## antiparallel CdCl2/SnSe2 heterobilayer with AbC AcB stacking (CdCl2 on top), atomic planes listed from the bottom, A/B/C for anions, layers strained to share one in-plane unit cell
optB86b-vdW results
remark: not checked against measurements
electrostatic potential jump from the vacuum below to the vacuum above: 75.3 mV
interlayer shear mode (SM) frequency for rigid layers: 15.0 1/cm
layer-breathing phonon frequency with the layers treated as rigid: 29.0 1/cm

## SnSSe-on-ZrS2 bilayer with the SnSSe layer ordered Se-Sn-S upward, in the intermediate stacking midway between AbC AbC and AbC BcA, atomic planes listed from the bottom, A/B/C for anions, layers strained to share one in-plane unit cell
optB86b-vdW results
remark: not checked against measurements
electrostatic potential jump from the vacuum below to the vacuum above: -288.6 mV

## bilayer of GaSe-type GaInSe2 (Se-In-Ga-Se from the bottom) on GaSe-type GaInSe2 (Se-Ga-In-Se from the bottom) in AbbA BccB stacking, stacking notation starts at the bottom, capitals mark anions
optB86b-vdW results
remark: not checked against measurements
electrostatic potential jump from the vacuum below to the vacuum above: -12.0 mV
interlayer shear mode (SM) frequency for rigid layers: 12.5 1/cm
layer-breathing phonon frequency with the layers treated as rigid: 23.8 1/cm
V_top − V_bottom (mean electrostatic potential at each layer's atoms): -12.3 mV

## parallel AbC BccB stacking of a GaSe-prototype AlS layer on a PtS2 layer, atomic planes listed from the bottom, A/B/C for anions, layers strained to share one in-plane unit cell
HSE06-D3(BJ) on r²SCAN+rVV10 geometries results
remark: not checked against measurements
electrostatic potential jump from the vacuum below to the vacuum above: 70.1 mV

## parallel bilayer of CdI2-type ZnCl2 on PtS2 midway between AbC AbC and AbC BcA stacking, atomic planes listed from the bottom, A/B/C for anions, layers strained to share one in-plane unit cell
HSE06-D3(BJ) on r²SCAN+rVV10 geometries results
remark: not checked against measurements
electrostatic potential jump from the vacuum below to the vacuum above: 108.6 mV

## HfSSe on HfSe2 with the S plane at the interface (S-Hf-Se upward), AbC AbC stacking, atomic planes listed from the bottom, A/B/C for anions, layers strained to share one in-plane unit cell
optB86b-vdW results
remark: not checked against measurements
electrostatic potential jump from the vacuum below to the vacuum above: 1.5 mV
interlayer shear mode (SM) frequency for rigid layers: 15.1 1/cm
layer-breathing phonon frequency with the layers treated as rigid: 29.0 1/cm

## AbC CaB-stacked PtSSe on SnS2, with PtSSe ordered Se-Pt-S from the bottom, atomic planes listed from the bottom, A/B/C for anions, layers strained to share one in-plane unit cell
rev-vdW-DF2 results
remark: not checked against measurements
electrostatic potential jump from the vacuum below to the vacuum above: -762.8 mV

## bilayer of H-WSeTe (Se-W-Te from the bottom) midway between AbA BaB and AbA CbC stacking, stacking notation starts at the bottom, capitals mark anions
HSE06-D3(BJ) on r²SCAN+rVV10 geometries results
remark: not checked against measurements
electrostatic potential jump from the vacuum below to the vacuum above: 1443.9 mV

## a bilayer of GaSe-type GaInTe2 (Te-In-Ga-Te from the bottom) on GaSe-type GaInTe2 (Te-Ga-In-Te from the bottom) in AbbA BccB stacking, sites lettered from the bottom, anions in capitals
rev-vdW-DF2 results
remark: not checked against measurements
electrostatic potential jump from the vacuum below to the vacuum above: -35.7 mV
interlayer shear mode (SM) frequency for rigid layers: 12.1 1/cm
layer-breathing phonon frequency with the layers treated as rigid: 20.8 1/cm
V_top − V_bottom (mean electrostatic potential at each layer's atoms): -37.2 mV

## bilayer of GaSe-type GaInSe2 (Se-Ga-In-Se from the bottom) on ZrSe2 in AbC BaaB stacking, atomic planes listed from the bottom, A/B/C for anions, layers strained to share one in-plane unit cell
HSE06-D3(BJ) on r²SCAN+rVV10 geometries results
remark: not checked against measurements
electrostatic potential jump from the vacuum below to the vacuum above: -335.1 mV

## AbC CaB-stacked PtSSe on HfS2, with PtSSe ordered Se-Pt-S from the bottom, atomic planes listed from the bottom, A/B/C for anions, layers strained to share one in-plane unit cell
rev-vdW-DF2 results
remark: not checked against measurements
electrostatic potential jump from the vacuum below to the vacuum above: -605.6 mV

## an antiparallel bilayer of MgCl2 on SnS2 in AbC BaC stacking, sites lettered from the bottom, anions in capitals, strained to a common lattice
HSE06-D3(BJ) on r²SCAN+rVV10 geometries results
remark: not checked against measurements
electrostatic potential jump from the vacuum below to the vacuum above: 78.7 mV

## a bilayer of BiTeBr (Te-Bi-Br from the bottom) in AbC BcA stacking, sites lettered from the bottom, anions in capitals
optB86b-vdW results
remark: not checked against measurements
electrostatic potential jump from the vacuum below to the vacuum above: -1545.1 mV
interlayer shear mode (SM) frequency for rigid layers: 11.1 1/cm
layer-breathing phonon frequency with the layers treated as rigid: 22.3 1/cm

## a 6-layer stack of WSe2 in AbA BcB AbA CaC BcB CaC stacking, sites lettered from the bottom, anions in capitals
HSE06-D3(BJ) on r²SCAN+rVV10 geometries results
remark: not checked against measurements
electrostatic potential jump from the vacuum below to the vacuum above: 48.4 mV
OOP 2D polarization (positive when pointing up): 0.429 pC/m

## antiparallel bilayer of CdI2-type ZnBr2 on ZrSe2 in AbC CbA stacking, atomic planes listed from the bottom, A/B/C for anions, layers strained to share one in-plane unit cell
HSE06-D3(BJ) on r²SCAN+rVV10 geometries results
remark: not checked against measurements
electrostatic potential jump from the vacuum below to the vacuum above: 81.0 mV

## bilayer of GaSe-type Ga2SeTe (Te-Ga-Ga-Se from the bottom) on ZrSe2 in AbC CbbC stacking, atomic planes listed from the bottom, A/B/C for anions, layers strained to share one in-plane unit cell
rev-vdW-DF2 results
remark: not checked against measurements; rough, as the gap is nearly or fully closed
electrostatic potential jump from the vacuum below to the vacuum above: 19.8 mV

## a bilayer of WSiGeN4 (N-Ge-N-W-N-Si-N from the bottom) on WSi2N4 in AbBcBbA BaAcAaB stacking, sites lettered from the bottom, anions in capitals, strained to a common lattice
HSE06-D3(BJ) on r²SCAN+rVV10 geometries results
remark: not checked against measurements
electrostatic potential jump from the vacuum below to the vacuum above: 630.5 mV

## bilayer of SnSSe (Se-Sn-S from the bottom) on SnSSe (S-Sn-Se from the bottom) in AbC AcB stacking, stacking notation starts at the bottom, capitals mark anions
optB86b-vdW results
remark: not checked against measurements
electrostatic potential jump from the vacuum below to the vacuum above: 12.0 mV
interlayer shear mode (SM) frequency for rigid layers: 18.6 1/cm
layer-breathing phonon frequency with the layers treated as rigid: 29.0 1/cm
V_top − V_bottom (mean electrostatic potential at each layer's atoms): 12.7 mV

## bilayer of MoSiGeN4 (N-Si-N-Mo-N-Ge-N from the bottom) on MoSi2N4 in AbBcBbA AcCbCcA stacking, atomic planes listed from the bottom, A/B/C for anions, layers strained to share one in-plane unit cell
HSE06-D3(BJ) on r²SCAN+rVV10 geometries results
remark: not checked against measurements
electrostatic potential jump from the vacuum below to the vacuum above: -587.2 mV

## a bilayer of H-MoSTe (S-Mo-Te from the bottom) in AbA CaC stacking, sites lettered from the bottom, anions in capitals
rev-vdW-DF2 results
remark: not checked against measurements; rough, as the gap is nearly or fully closed
electrostatic potential jump from the vacuum below to the vacuum above: 2558.3 mV
interlayer shear mode (SM) frequency for rigid layers: 15.1 1/cm
layer-breathing phonon frequency with the layers treated as rigid: 29.8 1/cm

## parallel bilayer of H-WTe2 on GaS midway between AbbA BcB and AbbA CaC stacking, atomic planes listed from the bottom, A/B/C for anions, layers strained to share one in-plane unit cell
optB86b-vdW results
remark: not checked against measurements
electrostatic potential jump from the vacuum below to the vacuum above: 11.8 mV

## a 6-layer stack of WS2 in AbA CaC AbA BcB AbA BcB stacking, sites lettered from the bottom, anions in capitals
HSE06-D3(BJ) on r²SCAN+rVV10 geometries results
remark: not checked against measurements
electrostatic potential jump from the vacuum below to the vacuum above: -49.6 mV
OOP 2D polarization (positive when pointing up): -0.439 pC/m

## bilayer of HfSSe (S-Hf-Se from the bottom) in AbC AcB stacking, stacking notation starts at the bottom, capitals mark anions
optB86b-vdW results
remark: not checked against measurements
electrostatic potential jump from the vacuum below to the vacuum above: 42.9 mV
interlayer shear mode (SM) frequency for rigid layers: 11.9 1/cm
layer-breathing phonon frequency with the layers treated as rigid: 28.0 1/cm